| Compound | Symmetry | System | Method | Remark | Result |
|---|---|---|---|---|---|
| TaNbPt3S2Se8 | Cm, No. 8 | - | r2SCAN+D3(BJ) | - | average distance d_avg from Ta to the 6 nearest atoms 2.604 Å; average distance d_avg from Nb to the 6 nearest atoms 2.617 Å |
| Ta2MoPd | P4/mmm | V substituting for Mo, 1 in 8 | PBEsol | - | ΔE_sub 0.3 eV |
| ZrCuSi2 | P4/nmm, No. 129 | (100) facet, 7.4 Å thick | rev-vdW-DF2 | doubtful: it includes the strain energy of another functional's geometry | surface energy σ 2.1 J/m2 |
| RbSbTe2 | R3m, No. 160 | neutral interstitial fluorine, 28-atom supercell | PBEsol | - | maximum displacement of a host atom from its unrelaxed position 0.086 Å |
| LaZnAl2Si | I4mm, No. 107 | neutral lanthanum vacancy defect, 25 atoms per supercell, pure elements as reference | r2SCAN | - | formation energy 3.3 eV |
| VZn7 | Fm-3m, No. 225 | neutral zinc on the vanadium site, 32-atom supercell | HISS | - | density of states within about 0.4 eV of the Fermi energy 0.253 states/eV per atom; spin polarization P close to the Fermi level -15.85 %; largest local magnetic moment (spin contribution) 2.755 μ_B |
| SnGe7 | P-4m2, No. 115 | neutral germanium vacancy defect (site 2 of 4), Ge-rich environment, 32 atoms per supercell | PET-MAD-S 1.6 (machine-learned potential) | - | formation energy 1.8 eV |
| MgIn2 | C2/c, No. 15 | (001) facet, 20.6 Å thick | r2SCAN | - | density of states within about 0.2 eV of the Fermi energy 0.367 states/eV per atom |
| Cd4HgTe5 | I-4m2, No. 119 | - | rev-vdW-DF2 | doubtful: it includes the strain energy of another functional's geometry | enthalpy of formation -0.3 eV per atom |
| Mn3Au4 | I4/mmm, No. 139 | (110) facet, 11.7 Å thick | AM05 | not the ground state | work function 4.5 eV |
| SnGe7Te8 | Pm, No. 6 | neutral tellurium vacancy defect (site 3 of 6), 32 atoms per supercell, pure elements as reference | LAK | doubtful: it includes the strain energy of another functional's geometry | formation energy 1.4 eV |
| Cd2Zn2S3Se | R3m, No. 160 | neutral cadmium vacancy defect (site 1 of 2), 32-atom supercell | PBEsol | doubtful: the moment doesn't fit the electron count, so bands are partly filled on this k-mesh | net spin magnetic moment per cell 1.382 μ_B; largest local magnetic moment (spin contribution) 0.165 μ_B |